Computed values

Within r2SCAN+U, InVMo2O8 (P-3m1) (remark: has imaginary modes) is found to have a softest phonon mode frequency (negative if unstable) of -50 cm-1 and a high-frequency edge of the phonon DOS of 969 cm-1.
Within r²SCAN, Rb3AcNb2O8 (P-3m1) (remark: has imaginary modes) is found to have a softest phonon mode frequency (negative if unstable) of -48 cm-1, a high-frequency edge of the phonon DOS of 911 cm-1 and a frequency of the highest longitudinal optical (LO) mode at the Γ point of 910 cm-1.
double perovskite Sr2AlSbO6 was studied in r²SCAN (remark: has imaginary modes), where its softest phonon mode frequency (negative if unstable) equals -51 cm-1 and its high-frequency edge of the phonon DOS equals 823 cm-1.
Within r2SCAN+rVV10, LaCuTeS (R-3m) (remark: has imaginary modes) is found to have a softest phonon mode frequency (negative if unstable) of -13 cm-1, a high-frequency edge of the phonon DOS of 301 cm-1 and a frequency of the highest longitudinal optical (LO) mode at the Γ point of 289 cm-1.
Ba2Lu2O5 (P4/mmm) was studied in r²SCAN (remark: has imaginary modes), where its softest phonon mode frequency (negative if unstable) equals -92 cm-1, its high-frequency edge of the phonon DOS equals 767 cm-1 and its frequency of the highest longitudinal optical (LO) mode at the Γ point equals 767 cm-1.
BaSr(O2)2 (C2/m) was studied in r²SCAN (remark: has imaginary modes), where its softest phonon mode frequency (negative if unstable) equals -124 cm-1 and its high-frequency edge of the phonon DOS equals 910 cm-1.
Within r2SCAN+U, CaV(PO4)2 (C2/m) (remark: has imaginary modes) is found to have a softest phonon mode frequency (negative if unstable) of -63 cm-1, a high-frequency edge of the phonon DOS of 1208 cm-1 and a frequency of the highest longitudinal optical (LO) mode at the Γ point of 1207 cm-1.
Within r²SCAN, TlPaGeO5 (C2/c) (remark: has imaginary modes) is found to have a softest phonon mode frequency (negative if unstable) of -18 cm-1 and a high-frequency edge of the phonon DOS of 847 cm-1.
YAg2ScSe4 (P2/m) was studied in r²SCAN (remark: has imaginary modes), where its softest phonon mode frequency (negative if unstable) equals -13 cm-1, its high-frequency edge of the phonon DOS equals 254 cm-1 and its frequency of the highest longitudinal optical (LO) mode at the Γ point equals 254 cm-1.
double perovskite barium yttrium tantalate (Fm-3m) was studied in r²SCAN (remark: has imaginary modes), where its softest phonon mode frequency (negative if unstable) equals -74 cm-1 and its high-frequency edge of the phonon DOS equals 826 cm-1.
Within r2SCAN+U, Mg14FeCrO16 (Pmmm) (remark: has imaginary modes) is found to have a softest phonon mode frequency (negative if unstable) of -183 cm-1, a high-frequency edge of the phonon DOS of 698 cm-1 and a frequency of the highest longitudinal optical (LO) mode at the Γ point of 698 cm-1.
AgIn(SO4)2 (R-3) was studied in r²SCAN (remark: has imaginary modes), where its softest phonon mode frequency (negative if unstable) equals -25 cm-1, its high-frequency edge of the phonon DOS equals 1270 cm-1 and its frequency of the highest longitudinal optical (LO) mode at the Γ point equals 1270 cm-1.
K3Nb3O6(BO3)2 (P-62m) was studied in r²SCAN (remark: has imaginary modes), where its softest phonon mode frequency (negative if unstable) equals -140 cm-1, its high-frequency edge of the phonon DOS equals 1408 cm-1 and its frequency of the highest longitudinal optical (LO) mode at the Γ point equals 1408 cm-1.
La2CuAsS5 (Cmc21) was studied in r²SCAN (remark: has imaginary modes), where its softest phonon mode frequency (negative if unstable) equals -77 cm-1, its high-frequency edge of the phonon DOS equals 328 cm-1 and its frequency of the highest longitudinal optical (LO) mode at the Γ point equals 328 cm-1.
SrSb2F12 (C2) was studied in r2SCAN+rVV10 (remark: has imaginary modes), where its softest phonon mode frequency (negative if unstable) equals -21 cm-1, its high-frequency edge of the phonon DOS equals 720 cm-1 and its frequency of the highest longitudinal optical (LO) mode at the Γ point equals 719 cm-1.
CsTaWO6 (Imma) was studied in r²SCAN (remark: has imaginary modes), where its softest phonon mode frequency (negative if unstable) equals -152 cm-1 and its high-frequency edge of the phonon DOS equals 959 cm-1.
nickel tungstate (NiWO4) (P21/c) was studied in r2SCAN+U (remark: has imaginary modes), where its softest phonon mode frequency (negative if unstable) equals -134 cm-1 and its high-frequency edge of the phonon DOS equals 917 cm-1.
Within r²SCAN, CaCu2F8 (I422) (remark: has imaginary modes) is found to have a softest phonon mode frequency (negative if unstable) of -34 cm-1, a high-frequency edge of the phonon DOS of 711 cm-1 and a frequency of the highest longitudinal optical (LO) mode at the Γ point of 710 cm-1.
CuGaOS (P21/c) was studied in r²SCAN (remark: has imaginary modes), where its softest phonon mode frequency (negative if unstable) equals -27 cm-1 and its high-frequency edge of the phonon DOS equals 796 cm-1.
Within r²SCAN, Lu2Ge2O7 (C2/m) (remark: has imaginary modes) is found to have a softest phonon mode frequency (negative if unstable) of -44 cm-1, a high-frequency edge of the phonon DOS of 1029 cm-1 and a frequency of the highest longitudinal optical (LO) mode at the Γ point of 1028 cm-1.
NaBa4Bi3O12 (Im-3m) was studied in r²SCAN (remark: has imaginary modes), where its softest phonon mode frequency (negative if unstable) equals -106 cm-1 and its high-frequency edge of the phonon DOS equals 688 cm-1.
strontium tetrachloroaluminate (SrAl2Cl8) (I41/acd) was studied in r2SCAN+rVV10 (remark: has imaginary modes), where its softest phonon mode frequency (negative if unstable) equals -21 cm-1 and its high-frequency edge of the phonon DOS equals 548 cm-1.
K5Nb(CN)8 (I-4) was studied in r²SCAN (remark: has imaginary modes), where its softest phonon mode frequency (negative if unstable) equals -19 cm-1 and its high-frequency edge of the phonon DOS equals 2151 cm-1.
γ-erbium trihydride was studied in r²SCAN (remark: has imaginary modes), where its softest phonon mode frequency (negative if unstable) equals -279 cm-1.